DFT results

1. Sr2As2O7 (strontium pyroarsenate) (#12): r2SCAN shifted to the HSE06 gap E_onset (direct absorption, α = 1/μm) 5.83 eV, calculated offset of the absorption onset above the band gap 0.29 eV, E_onset (direct absorption, α = 10/μm) 6.63 eV, α at 589 nm (direct transitions only) 0.00 per μm, theoretical maximum power conversion efficiency of a 0.5 μm thick solar cell from direct absorption 0.0 %